First-principles data

Calculations on an N atom (in C6H18AlN3; bonded to 2 C and Al, and to Si of the surface) of reacted Al(NMe2)3 (turned into C6H18AlClN3 (with Cl from the slab, on Si)) on Si(100)-(2×1), with one Cl on each dimer atom (coverage 0.85 per nm²) with r²SCAN ΔSCF on r²SCAN+rVV10 geometries (remark: its lab check passed, but had no case like this; other products may be lower) yield a N 1s binding energy (referenced to the vacuum level of the adsorbate-free surface, calibrated to one measured line) of 404.57 eV.

With r²SCAN ΔSCF on r²SCAN+rVV10 geometries, we obtain for a surface N atom (bonded to 2 Si, and to Si of the adsorbate; 0.3 Å below the adsorbate-free surface's top heavy atom) beside reacted SiH3(NMe2) (split into C2H8NSi (on N and Si) and H (on Si)) on bare β-Si3N4(0001) (coverage 0.67 per nm²) (remark: its lab check passed, but had no case like this; the surface is metastable, as it has a lower form; other products may be lower) a N 1s binding energy (referenced to the vacuum level of the adsorbate-free surface, calibrated to one measured line) of 403.45 eV, a N 1s relative binding energy (substrate line set to zero) of 0.81 eV, an initial-state N 1s chemical shift referenced to the substrate signal of 0.64 eV and a core-hole screening contribution to the N 1s BE shift relative to the substrate signal of 0.17 eV.

With r²SCAN ΔSCF on r²SCAN+rVV10 geometries, we obtain for an N atom (bonded to H and 2 C, and to Hf of the surface) of intact adsorbed HNEtMe on amorphous HfO$_2$ with 6.7 OH groups/nm² (coverage 0.84 per nm²) (remark: its lab check passed, but had no case like this; one small patch, and a learned potential made the glass) a N 1s binding energy (referenced to the vacuum level of the adsorbate-free surface, calibrated to one measured line) of 404.50 eV.